{"compound": "monoclinic Al2In2S5O", "space_group": "C2", "method": "WC", "remark": "doubtful: it includes the strain energy of another functional's geometry", "mixing enthalpy with respect to R32 InAlO3 and R32 InAlS3 [meV per atom]": 72.78}
{"compound": "monoclinic AlInS2O", "space_group": "C2", "method": "r2SCAN+D3(BJ)", "mixing enthalpy with respect to R32 InAlO3 and R32 InAlS3 [meV per atom]": 125.8}
{"compound": "InAlSO2", "space_group": "P1", "method": "r2SCAN+D3(BJ)", "remark": "doubtful: the cell and its end members may not have kept one structure", "mixing enthalpy with respect to R32 InAlO3 and R32 InAlS3 [meV per atom]": 59.59}